Calculated properties

| compound | space group | functional | remark | ΔH_mix relative to FeAsP (P2/m) and FeAsSb (P2/m) [meV atom⁻¹] |
|---|---|---|---|---|
| Fe₂As₂SbP | C2/m | SCAN | doubtful: it includes the strain energy of another functional's geometry | -10.58 |